r2SCAN+rVV10 run on hydrogen-terminated Si(110) surface, neutral P atom on Si's site, cell cross-section 1.25 nm² parallel to the surface (remark: this method missed its lab check) finished: E_seg (layer 6 → top layer), negative if favorable = 0.17 eV, ΔE_seg from layer 6 to layer 2, negative when the atom prefers layer 2 = 0.05 eV, segregation energy from the sixth atomic layer to the third atomic layer, negative if favourable = 0.02 eV, segregation energy from the sixth to the fourth atomic layer, negative if favourable = 0.00 eV, segregation energy from the sixth atomic layer to the top atomic layer, with that site's H gone to the gas as ½ H2 (negative if favourable) = -0.87 eV
RPBE//r2SCAN+rVV10 run on chlorine-terminated Si(110) surface, neutral Ga atom on Si's site, cell cross-section 1.25 nm² parallel to the surface (remark: r2SCAN+rVV10 missed its lab check; includes the strain of a crowded layer) finished: E_seg (layer 6 → top layer), negative if favorable = 0.10 eV, ΔE_seg from layer 6 to layer 2, negative when the atom prefers layer 2 = 0.05 eV, segregation energy from the sixth atomic layer to the third atomic layer, negative if favourable = 0.00 eV, segregation energy from the sixth to the fourth atomic layer, negative if favourable = -0.01 eV, segregation energy from the sixth atomic layer to the top atomic layer, with that site's Cl gone to the gas as ½ Cl2 (negative if favourable) = 0.40 eV
RPBE//r2SCAN+rVV10 run on clean AlN (10-10), neutral Sc atom on Al's site, cell cross-section 1.23 nm² parallel to the surface (remark: r2SCAN+rVV10 missed its lab check) finished: E_seg (layer 6 → top layer), negative if favorable = -1.16 eV, ΔE_seg from layer 6 to layer 2, negative when the atom prefers layer 2 = -0.15 eV, segregation energy from the sixth atomic layer to the third atomic layer, negative if favourable = -0.18 eV, segregation energy from the sixth to the fourth atomic layer, negative if favourable = -0.01 eV
RPBE//r2SCAN+rVV10 run on clean GaN (10-10), neutral S atom on N's site, cell cross-section 1.32 nm² parallel to the surface (remark: r2SCAN+rVV10 missed its lab check; the reference has a trapped carrier, so it depends on that one's depth) finished: E_seg (layer 6 → top layer), negative if favorable = -2.69 eV, ΔE_seg from layer 6 to layer 2, negative when the atom prefers layer 2 = -0.77 eV, segregation energy from the sixth atomic layer to the third atomic layer, negative if favourable = -0.77 eV, segregation energy from the sixth to the fourth atomic layer, negative if favourable = -0.20 eV
r2SCAN+rVV10 run on H-covered Ge(110), neutral Al atom on Ge's site, 1.36 nm² cell (remark: this method missed its lab check) finished: E_seg (layer 6 → top layer), negative if favorable = 0.16 eV, ΔE_seg from layer 6 to layer 2, negative when the atom prefers layer 2 = 0.06 eV, segregation energy from the sixth atomic layer to the third atomic layer, negative if favourable = 0.03 eV, segregation energy from the sixth to the fourth atomic layer, negative if favourable = 0.00 eV, segregation energy from the sixth atomic layer to the top atomic layer, with that site's H gone to the gas as ½ H2 (negative if favourable) = 0.20 eV
HSE06-D3(BJ)//r2SCAN+rVV10 run on clean GaN (10-10), neutral Al atom on Ga's site, cell cross-section 1.32 nm² parallel to the surface (remark: r2SCAN+rVV10 missed its lab check) finished: E_seg (layer 6 → top layer), negative if favorable = 0.37 eV, ΔE_seg from layer 6 to layer 2, negative when the atom prefers layer 2 = -0.09 eV, segregation energy from the sixth atomic layer to the third atomic layer, negative if favourable = 0.04 eV, segregation energy from the sixth to the fourth atomic layer, negative if favourable = 0.00 eV
r2SCAN+rVV10 run on clean GaAs (110), neutral C atom on As's site, cell cross-section 1.35 nm² parallel to the surface (remark: this method missed its lab check) finished: E_seg (layer 6 → top layer), negative if favorable = 0.14 eV, ΔE_seg from layer 6 to layer 2, negative when the atom prefers layer 2 = -0.15 eV, segregation energy from the sixth atomic layer to the third atomic layer, negative if favourable = 0.10 eV, segregation energy from the sixth to the fourth atomic layer, negative if favourable = -0.04 eV
r2SCAN+rVV10 run on clean GaN (10-10), neutral Si atom on Ga's site, cell cross-section 1.32 nm² parallel to the surface (remark: this method missed its lab check; the reference has a trapped carrier, so it depends on that one's depth) finished: E_seg (layer 6 → top layer), negative if favorable = -0.27 eV, ΔE_seg from layer 6 to layer 2, negative when the atom prefers layer 2 = -1.18 eV, segregation energy from the sixth atomic layer to the third atomic layer, negative if favourable = -0.23 eV, segregation energy from the sixth to the fourth atomic layer, negative if favourable = -0.34 eV